Within r²SCAN, the point defect V_Pd^0 (site 2 of 5) in Pd14InSb (P4/mmm, No. 123) (32-atom cell, from the pure elements) is found to have an energy of formation of 1.27 eV.
Within MS-PBEl, the point defect Al_As^0 (next to 3 Al and 1 Ga) in Ga3Al2P2As3 (Cm, No. 8) (30-atom cell, from the pure elements) (remark: doubtful: it includes the strain energy of another functional's geometry) is found to have an energy of formation of 3.76 eV.
The point defect Ge_Sn^0 (site 5 of 6) in ordered Sn0.6Ge0.2Si0.2 (Cm, No. 8) (30-atom cell, from the pure elements) was studied in vdW-DF2, where its energy of formation equals 0.03 eV.
The point defect V_Zr^0 (site 3 of 4) in HfZr4NbN6 (P3m1, No. 156) (36-atom cell, from the pure elements) was studied in optB86b-vdW (remark: doubtful: it includes the strain energy of another functional's geometry), where its energy of formation equals 2.75 eV.
The point defect V_Si^0 (next to 4 Ge) in ordered Ge3.5Si2.5C (R3m, No. 160) (42-atom cell, from the pure elements) was studied in HSE (remark: doubtful: it includes the strain energy of another functional's geometry), where its energy of formation equals 1.69 eV.
Within vdW-DF-C09, a neutral In vacancy (site 2 of 2) in In4Ga2P3As3 (P-4m2) (24-atom cell, from the pure elements) (remark: doubtful: it includes the strain energy of another functional's geometry) is found to have an energy of formation of 3.00 eV.
The point defect Zr_V^0 in ordered Hf0.5Zr0.5V2 (F-43m, No. 216) (24-atom cell, from the pure elements) was studied in GGA-PBEsol, where its energy of formation equals 0.61 eV.
A neutral Zr vacancy in MgZrAuAg (F-43m) (32-atom cell, from the pure elements) was studied in MACE-MPA-0 (machine-learned potential), where its energy of formation equals 1.33 eV.
The point defect V_Al^0 (site 1 of 4) in Mg3LaAl8 (P3, No. 143) (36-atom cell, from the pure elements) was studied in PET-OMAD-S (machine-learned potential), where its energy of formation equals 0.66 eV.
Within HSE, a neutral In vacancy (next to 2 As and 2 Sb) in In4PAs2Sb (P1) (32-atom cell, from the pure elements) (remark: doubtful: it includes the strain energy of another functional's geometry) is found to have an energy of formation of 2.94 eV.
A neutral W vacancy (site 2 of 4) in TiVW4N6 (Pm) (24-atom cell, from the pure elements) was studied in r²SCAN, where its energy of formation equals -1.57 eV.
The point defect V_Au^0 (site 2 of 4) in Ca3Au8Si3 (P-1, No. 2) (28-atom cell, from the pure elements) was studied in GGA-PBEsol, where its energy of formation equals 1.24 eV.